First-principles data

1. MgHf₂Zr [P4mm, No. 99]: HSE12 N(E) within ~0.4 eV of E_F 0.695 states/eV per atom
2. Ti₃NbC₂N₂ [Pm, No. 6], neutral niobium-on-titanium antisite (Nb(Ti)) (site 2 of 4), 32-atom supercell: BLYP N(E) within ~0.4 eV of E_F 0.368 states/eV per atom
3. A15 V₃Pd [Pm3̄n, No. 223]: PBEsol N(E) within ~0.4 eV of E_F 1.351 states/eV per atom
4. AuIn₂ [P31m, No. 157], palladium atom occupying a gold lattice site (Pd(Au)) (site 1 of 2), 1 out of 9: PBEsol N(E) within ~0.4 eV of E_F 0.414 states/eV per atom